First-principles data

Task: estimate the LDA result for hexagonal IrLu (P6_3/mmc, no. 194) (uniaxially strained by +2.4% along [0001], zero transverse strain).
Answer: DOS within ~0.2 eV of E_F 0.959 states/eV per atom and average Fermi velocity 3.318 10⁵ m/s

Q: What does HISS+SOC give for KInS (P21/m)?
A: The computed band gap is 1.62 eV.

Q: What does r2SCAN+rVV10 give for CaPt2B2C (I4/mmm)?
A: The formation energy from the elements is -0.60 eV atom⁻¹.

Task: estimate the r2SCAN result for monoclinic CsI2RbSe6 (Pm, no. 6) (remark: doubtful: the gap is so narrow that the bands may be inverted).
Answer: directionally averaged hole effective mass (harmonic mean) 0.972 m_0